Computed values

Ir(CH2CHCH2)(CO) adsorbed on the Ir (211) facet / rev-vdW-DF2 / shortest Ir(adsorbate)–Ir(surface) bond length 2.67 Å / minimum adsorbate–surface C–Ir distance 2.10 Å / d(C–C) in the adsorbate 1.48 Å / maximum Ir–C bond distance in the adsorbate 2.14 Å / r(C–O) within the adsorbate 1.16 Å